InPN2 (P3m1), 2D sheet, 4 monolayers by PBE+D3(BJ) -> mean distance to the nearest neighbour 1.811 Å, height between the outermost atoms 25.49 Å, mean spacing of the layers 7.240 Å
TaWMoP3 (Amm2), (010) surface, 4.9 Å film by DFT-PBEsol -> mean distance to the nearest neighbour 2.442 Å, distance between the film's outermost nuclei 3.683 Å, shortest distance between two atoms 2.391 Å
B2 ScCd, (110)-oriented surface, 14.8 Å slab by DFT-PBEsol -> mean distance to the nearest neighbour 3.004 Å, distance between the film's outermost nuclei 12.30 Å, shortest distance between two atoms 2.987 Å
LiGaCl4 (lithium tetrachlorogallate) (C2/m), 2D sheet, 1-layer slab by PBE+D3(BJ) -> mean distance to the nearest neighbour 2.390 Å, height between the outermost atoms 2.803 Å, lattice constant a 3.542 Å, lattice constant b 6.132 Å
GeSb2Se4 (R3m), sheet, 1 layer by rev-vdW-DF2 -> mean distance to the nearest neighbour 2.777 Å, height between the outermost atoms 10.53 Å, lattice constant a 3.981 Å
Ag2IBr (P4/nmm), (100)-oriented surface, 6.4 Å slab by DFT-PBE -> mean distance to the nearest neighbour 2.626 Å, distance between the film's outermost nuclei 6.425 Å, shortest distance between two atoms 2.505 Å
ZrTiSi2 (Pmc21), (010)-oriented surface, 5.2 Å slab by DFT-PBE -> mean distance to the nearest neighbour 2.527 Å, distance between the film's outermost nuclei 4.247 Å, shortest distance between two atoms 2.407 Å
LaRu2Si2 (I4/mmm), (100)-oriented surface, 4.2 Å slab by DFT-PBEsol -> mean distance to the nearest neighbour 2.461 Å, distance between the film's outermost nuclei 2.138 Å, shortest distance between two atoms 2.340 Å
TaNbO5 (Pmn21), (100)-oriented surface, 3.8 Å slab by DFT-PBEsol -> mean distance to the nearest neighbour 1.845 Å, distance between the film's outermost nuclei 2.227 Å, shortest distance between two atoms 1.806 Å
HfZr2N3 (I4/mmm), (110)-oriented surface, 4.6 Å slab by DFT-PBE -> mean distance to the nearest neighbour 2.217 Å, distance between the film's outermost nuclei 2.430 Å, shortest distance between two atoms 2.141 Å
CsCl (caesium chloride), (001) thin film, ≈14 Å thick, Cs → Ag substitution at the outermost Cs sites by DFT-PBEsol -> mean distance to the nearest neighbour 2.783 Å, height between the outermost atoms 9.606 Å, distance from a replaced site to the nearest atom of the rest of the film 2.471 Å
PbSn3O8 (Cmmm), (010)-oriented surface, 3.5 Å slab by DFT-PBE -> mean distance to the nearest neighbour 2.054 Å, distance between the film's outermost nuclei 2.613 Å, shortest distance between two atoms 1.992 Å
Mo2CoNi (Pmmm), (110)-oriented surface, 6.5 Å slab by DFT-PBE -> mean distance to the nearest neighbour 2.565 Å, distance between the film's outermost nuclei 4.263 Å, shortest distance between two atoms 2.537 Å
Ti2Ag (I4/mmm), (110)-oriented surface, 16.1 Å slab by DFT (LDA) -> mean distance to the nearest neighbour 2.742 Å, distance between the film's outermost nuclei 13.95 Å, shortest distance between two atoms 2.673 Å
MgZnO2 (R-3m), (11-20)-oriented surface, 4.6 Å slab by DFT-PBE -> mean distance to the nearest neighbour 2.033 Å, distance between the film's outermost nuclei 2.954 Å, shortest distance between two atoms 2.006 Å
HgTe (mercury(II) telluride) (F-43m), (110)-oriented surface, 7.0 Å slab by DFT-PBE -> mean distance to the nearest neighbour 2.824 Å, distance between the film's outermost nuclei 5.058 Å, shortest distance between two atoms 2.812 Å